DFT results

[HSE06 with r2SCAN's spin-orbit shift] bilayer with WSTe on top of MoSeTe: calculated lower sheet's gap = 1.59 eV, calculated upper sheet's gap = 1.65 eV
[HSE06 with r2SCAN's spin-orbit shift] bilayer with HfSSe on top of HfSe2: calculated lower sheet's gap = 1.13 eV, calculated upper sheet's gap = 1.41 eV
[HSE06 with r2SCAN's spin-orbit shift] BiOCl on WS2: calculated lower sheet's gap = 2.04 eV, calculated upper sheet's gap = 3.51 eV
[HSE06 with r2SCAN's spin-orbit shift] bilayer with PtSeS on top of PbI2: calculated lower sheet's gap = 2.54 eV, calculated upper sheet's gap = 2.11 eV